compound; space group; case; method; result
C14H24Ge2; C2/m; -; TASK; computed energy gap 5.54 eV
Tl₃TeO₃F₃; R3, No. 146; -; AK13; computed energy gap 3.38 eV
Ba2PtIrSb2; P-6m2; -; MACE-MPA-0 (machine-learned potential); ΔH_f -0.73 eV atom⁻¹
Ga₄AlBN₆; P3m1, No. 156; -; r²SCAN; harmonic mean of the directional hole effective masses 0.594 m_0
Y₂WMoSi₂C; Cm, No. 8; +2% uniaxial strain along [001], other dimensions held; SOGGA11; "density of electronic states g(E) within roughly 0.2 eV on either side of the Fermi level 0.286 states/eV per atom; strain energy 4.085 meV per atom; σ_uniaxial (tensile > 0) 3.877 GPa"
V₂Se₃Te; R3m, No. 160; -; rVV10; ΔH_f -0.53 eV atom⁻¹
POCl₃; Pmn2₁, No. 31; at 4.5 GPa; evGW@r2SCAN; "computed lowest direct bandgap 8.749 eV; median energy of optical transitions 14.58 eV"
Ag₂AlFeCl₆I₂; P1, No. 1; spins alternating (010) planes; HSE; computed energy gap 2.50 eV